Computed values

crystal & space group & functional & result \\
\hline
tetragonal Nb2VIr9 & P4/mmm & DFT-r2SCAN & mean Bader effective charge QB of Nb 1.67 e; mean Bader effective charge QB of V 1.42 e; mean Bader effective charge QB of Ir -0.53 e \\
tetragonal SrY4Pd5 & P4/mmm & DFT-r2SCAN & mean Bader effective charge QB of Sr 1.28 e; mean Bader effective charge QB of Y 1.66 e; mean Bader effective charge QB of Pd -1.58 e \\